silanol-terminated SiO2 (α-cristobalite, (101) face) with 4.9 single ≡Si–OH sites per nm², N atom (in C4H14HfN3; bonded to 2 C and Hf; one of 2 alike) of the adsorbed product of the step O-Hf(C5H5)(NMe2)2* + NH3 → O-Hf(NH2)(NMe2)2* + CpH (earlier: HfCp(NMe2)3 binds at O-H and loses NMe2 as HNMe2), coverage 0.61 × 10¹⁴ cm⁻² / r²SCAN ΔSCF on r²SCAN+rVV10 geometries (remark: not checked against measurements; the product may have lower forms) / ΔEB(N 1s) relative to N bound to one Hf and 2 C in gaseous (C5H5)Hf[N(CH3)2]3: 0.04 eV / initial-state contribution to ΔEB(N 1s), referenced to the N site with one Hf and 2 C neighbors in Hf(C5H5)(NMe2)3(g): 0.43 eV / final-state component of the N 1s CLS vs N bonded to 2 C and Hf in HfCp(NMe2)3(g): -0.39 eV
the gas-phase dissociative ionization e⁻ + BF3(SMe2) → BF2(SMe2)⁺ + F + 2 e⁻ / B2GP-PLYP-D3(BJ)//ωB97X-D3(BJ) (remark: not checked against measurements) / thermodynamic threshold energy at 0 K: 12.34 eV
bare W(110), reaction MoCl5 → MoCl4* + Cl* at a full inhibitor layer of 1,2,4-triazole (bound by triazole → C2H3N3*; 2.7 per nm²), less one molecule per cell,, 1.48 nm² cell, gas at 10 Pa / transition-state theory on r²SCAN+rVV10 (remark: not checked against measurements; with estimated vibrations) / Arrhenius activation energy for reaction from the adsorbed state (400 °C): 0.27 eV / base-10 logarithm of the Arrhenius A factor for reaction from the adsorbed precursor state in s⁻¹ at 400 °C: 13.2 / decadic logarithm of the rate coefficient in s⁻¹ for reaction out of the adsorbed state at 400 °C: 11.2 / common logarithm of the rate coefficient for the reverse process (per second) at 400 °C: 11.8 / log10 of the gross forward rate per site in s⁻¹ at 400 °C, not corrected for the reverse reaction: 4.1
gaseous SiI, name: iodosilylidyne radical / binary-encounter-Bethe (BEB) theory on Hartree-Fock orbitals with an ωB97M-V threshold (remark: not checked against measurements) / Maxwell-averaged electron ionisation rate coefficient ⟨σv⟩ at Te = 2 eV: 1e-15 m³/s / Maxwell-averaged electron ionisation rate coefficient ⟨σv⟩ at Te = 3 eV: 5.5e-15 m³/s / Maxwell-averaged electron ionisation rate coefficient ⟨σv⟩ at Te = 5 eV: 2.5e-14 m³/s / Maxwell-averaged electron ionisation rate coefficient ⟨σv⟩ at Te = 10 eV: 9.7e-14 m³/s
ceria (CeO2) in #225, Nb_Ce defect / DFT (r2SCAN) / nearest-neighbour distance dNN of Nb (neighbour: O), charge +1: 1.93 Å / Δr(Nb) from the lattice site, q = +1: 0.04 Å
gas-phase dissociative ionization e⁻ + AlF3(OMe2) → AlF3⁺ + Me2O + 2 e⁻ / PBE0-D3(BJ)//ωB97X-D3(BJ) (remark: not checked against measurements) / thermodynamic threshold energy at 0 K: 15.45 eV
Si4O5N2 on Si(001), Si dangling bond (backed by three Si, a model of the Pb1 centre) near the interface, 1.0 Å into the Si from interface 2, total charge +1, reaction: Si-H + H in a bond of the channel → bare Si + H2 / HISS + transition-state theory with a kT/h prefactor (remark: one path at one site in one model; the H2 is bound to the site; the same calculation in HSE06 missed its lab check) / log10(k_rev/s⁻¹) with zero-point energy correction at 125 °C: 6.4 / log10(k_rev/s⁻¹) with zero-point energy correction at 400 °C: 9.3
InAs, N_i defect / hybrid DFT (HSE06) (remark: a lower state may be missing; unreliable, as a larger cell changes the relaxation energy greatly; this method missed its lab check on levels) / dFC (hole capture, initial charge state 0): 0.30 eV / mean phonon energy ħω for hole capture at q = 0: 25 meV
gas-phase dissociation HfEtCl → HfCl + C2H5 / PBE0-D3(BJ)//ωB97X-D3(BJ) (remark: not checked against measurements; the spin-orbit correction may lower a closed shell slightly too much) / 0 K bond dissociation energy: 2.85 eV
breaking of the B-N bond in a cluster model of SiBN, B(OH)2-NHSiH3, on reaction with HF in the aqueous phase, 3 additional explicit waters, etchant concentration 1 mol/L, associative mechanism, alternative to the lowest-energy path located / PBE0-D3(BJ)/SMD//B3LYP-D4 (remark: this method missed its lab check) / Gibbs free energy barrier at 25 °C (largest rise from the reactants or any preceding minimum): 75.2 kJ/mol
cubic Y2O3, Hf_Y defect, minimum-energy configuration at every charge state / hybrid DFT (HSE06) (remark: not checked against measurements) / change in charged-state formation energy at EF = VBM, q = -1, hydrostatic ΔV/V = -1.5%: -10 meV / change in charged-state formation energy at EF = VBM, q = -1, hydrostatic ΔV/V = +1.5%: -2 meV / E_f(ε) − E_f(0) for charge state q = -1 with EF at the VBM, biaxial strain ε = -2% in the (001) plane, most favorable orientation: -42 meV / E_f(ε) − E_f(0) for charge state q = -1 with EF at the VBM, biaxial strain ε = +2% in the (001) plane, most favorable orientation: -82 meV / strain-induced shift in formation energy for the lowest-energy defect orientation, uniaxial stress along [110], -1% strain, q = -1, EF = E_VBM: -49 meV / strain-induced shift in formation energy for the lowest-energy defect orientation, uniaxial stress along [110], +1% strain, q = -1, EF = E_VBM: -46 meV
cubic RuAl in #221, zinc diffusion by exchange with a vacancy, on the Al sublattice, in a pair with one Al vacancy / DFT (r2SCAN) (remark: a structure wasn't relaxed in its final electronic state) / Bader charge on Zn at the saddle point: 0.27 e / magnetic moment of Zn at the transition state: 0.01 Bohr magnetons / transition-state relaxation volume: 1.6 Å^3 / d_min(Zn-Ru) at the TS: 2.57 Å / d_min(Zn-Al) at the TS: 2.94 Å
L21 Ni2ZrAl, r2SCAN-optimized geometry / HSE06 + Boltzmann transport with a constant mean free path (remark: the same calculation in r2SCAN missed its lab check; the lattice has imaginary phonons at 295 K in one or more functionals) / ordinary Hall effect (OHE) coefficient at 295 K (weak field, negative for electrons): 0.017 ×10⁻¹⁰ m³/C
reaction Ta(N(CH3)2)3N* → Ta(N(CH3)2)2N* + N(CH3)2* on N-terminated ε-TaN(10-11) / harmonic transition-state theory on optB88-vdW//rev-vdW-DF2 (remark: the same calculation in rev-vdW-DF2 missed its lab check on barriers) / 200 °C forward rate constant, log10(k/s⁻¹): 8.7 / 300 °C forward rate constant, log10(k/s⁻¹): 9.2 / 400 °C forward rate constant, log10(k/s⁻¹): 9.6 / base-10 logarithm of the per-site reverse rate constant in s⁻¹ at 300 °C and unit coverages: 0.5
monoclinic ZrO2, N_O-Si_Zr complex, charge +3, on the O site with 3 Zr at 2.05 to 2.16 Å, atom: Zr with 6 O at 2.03 to 2.23 Å and 1 N at 2.57 Å, 2.2 Å from the defect / r²SCAN ΔSCF (remark: such values missed their lab check, which had only other elements) / Zr 3d BE shift vs. pristine crystal: 0.58 eV / initial-state contribution to the Zr 3d core-level shift relative to the perfect crystal: 0.65 eV / final-state term of the Zr 3d CLS (referenced to the defect-free bulk): -0.07 eV
C6H6* on Si-terminated tetragonal MoSi2(112), periodic surface cell of 1.24 square nanometres / rev-vdW-DF2 / work function at an adsorbate density of 0.8 nm⁻²: 4.29 eV / average Bader charge per adsorbate at a coverage of 0.8 nm⁻²: -1.00 e / work function at an adsorbate density of 1.6 nm⁻²: 4.24 eV / average Bader charge per adsorbate at a coverage of 1.6 nm⁻²: -1.01 e